{"compound": "strontium nickel boride SrNi4B4", "space_group": "P42/n", "method": "r2SCAN", "Ni quadrupolar coupling magnitude [MHz]": 6.62, "highest Ni NQR frequency [MHz]": 3.64, "V_zz(B) [×10²¹ V/m²]": 1.33, "B-site field-gradient asymmetry parameter": 0.28, "B quadrupolar coupling magnitude [MHz]": 1.30, "highest B NQR frequency [MHz]": 0.660}
{"compound": "gadolinium scandium bromide GdScBr6", "space_group": "C2", "method": "r²SCAN+rVV10", "Sc quadrupolar coupling magnitude [MHz]": 1.47, "highest Sc NQR frequency [MHz]": 0.306}
{"compound": "Rb3BaBi(P2O7)2", "space_group": "P21", "method": "r2SCAN", "Bi quadrupolar coupling magnitude [MHz]": 153, "highest Bi NQR frequency [MHz]": 24.6}
{"compound": "cubic B7BrCu3O13 boracite", "method": "r²SCAN+U", "Br quadrupolar coupling magnitude [MHz]": 0.040, "highest Br NQR frequency [MHz]": 0.020}
{"compound": "intermetallic ScZr2Rh5", "space_group": "Pbam", "method": "r2SCAN", "Zr quadrupolar coupling magnitude [MHz]": 4.35, "highest Zr NQR frequency [MHz]": 1.30}
{"compound": "BaMnV2O8", "space_group": "C2/m", "method": "r²SCAN+U", "Mn quadrupolar coupling magnitude [MHz]": 7.00, "highest Mn NQR frequency [MHz]": 2.00, "V_zz(V) [×10²¹ V/m²]": 0.63, "V-site field-gradient asymmetry parameter": 0.44, "V quadrupolar coupling magnitude [MHz]": 0.795, "highest V NQR frequency [MHz]": 0.167}
{"compound": "TaNbGe", "space_group": "Pnma", "method": "r2SCAN", "Nb quadrupolar coupling magnitude [MHz]": 26.8, "highest Nb NQR frequency [MHz]": 4.21, "V_zz(Ge) [×10²¹ V/m²]": -4.44, "Ge-site field-gradient asymmetry parameter": 0.82, "Ge quadrupolar coupling magnitude [MHz]": 21.1, "highest Ge NQR frequency [MHz]": 3.31}
{"compound": "intermetallic Ba2MgRh2", "space_group": "Immm", "method": "r2SCAN", "Mg quadrupolar coupling magnitude [MHz]": 13.4, "highest Mg NQR frequency [MHz]": 3.70, "V_zz(Rh) [×10²¹ V/m²]": -9.08, "Rh-site field-gradient asymmetry parameter": 0.07}